Simulation summary

When the gas-phase ion-pair dissociation e⁻ + MoCl2Br → MoClBr⁺ + Cl⁻ + e⁻ is calculated with ωB97M-V//ωB97X-D3(BJ) (remark: not checked against measurements), the 0 K thermochemical threshold energy is 8.94 eV.
We ran B2GP-PLYP-D3(BJ)//ωB97X-D3(BJ) on the gas-phase ion-pair formation e⁻ + AlCpH → AlH⁺ + Cp⁻ + e⁻ (remark: not checked against measurements) and found that its 0 K thermochemical threshold energy is 8.42 eV.
We ran r²SCAN-D4//ωB97X-D3(BJ) on the gas-phase dissociative ionization e⁻ + GeMe3(acac) → GeMe3⁺ + acac + 2 e⁻ (acac: acetylacetonato) (remark: not checked against measurements) and found that its 0 K thermochemical threshold energy is 9.53 eV.
We ran PBE0-D3(BJ)//ωB97X-D3(BJ) on the gas-phase dissociative ionization e⁻ + BCl(NMe2) → BCl⁺ + NMe2 + 2 e⁻ (remark: not checked against measurements) and found that its 0 K thermochemical threshold energy is 13.59 eV.
We ran B2GP-PLYP-D3(BJ)//ωB97X-D3(BJ) on the gas-phase dissociative ionization e⁻ + LaCl2(SMe) → LaCl(SMe)⁺ + Cl + 2 e⁻ (remark: not checked against measurements) and found that its 0 K thermochemical threshold energy is 10.81 eV.
We ran PBE0-D3(BJ)//ωB97X-D3(BJ) on the electron-attachment-induced cleavage of vapor-phase ZrFCl into neutral ZrF and the atomic chlorine anion (remark: not checked against measurements; a ground state's spin is unsure) and found that its 0 K thermochemical threshold energy is 1.87 eV.
When the gas-phase ion-pair formation e⁻ + Sn(CH2Ph)Cl3 → SnCl3⁻ + CH2Ph⁺ + e⁻ is calculated with PBE0-D3(BJ)//ωB97X-D3(BJ) (remark: not checked against measurements), the 0 K thermochemical threshold energy is 5.58 eV.
We ran B2GP-PLYP-D3(BJ)//ωB97X-D3(BJ) on the gas-phase dissociative electron attachment e⁻ + BiF5 → BiF4⁻ + F (remark: not checked against measurements) and found that its 0 K thermochemical threshold energy is -2.80 eV.
When the electron-attachment-induced cleavage of vapor-phase GaH3(OH2) into neutral GaH2(OH2) and the atomic hydrogen anion is calculated with CCSD(T)//ωB97X-D3(BJ) (remark: not checked against measurements), the 0 K thermochemical threshold energy is 2.81 eV.
We ran CCSD(T)//ωB97X-D3(BJ) on the gas-phase dissociative electron attachment e⁻ + Al(NMe2) → Al + NMe2⁻ (remark: not checked against measurements) and found that its 0 K thermochemical threshold energy is 3.30 eV.
When the polar dissociation of an isolated GeH(CF3) molecule by electron impact to isomerized Ge(CF3)⁺ and H⁻ is calculated with PBE0-D3(BJ)//ωB97X-D3(BJ) (remark: not checked against measurements), the 0 K thermochemical threshold energy is 9.63 eV.
When the HfCl2(OAc)⁻ + Cl dissociation channel of electron attachment to an isolated HfCl3(OAc) molecule is calculated with ωB97M-V//ωB97X-D3(BJ) (remark: not checked against measurements), the 0 K thermochemical threshold energy is 4.12 eV.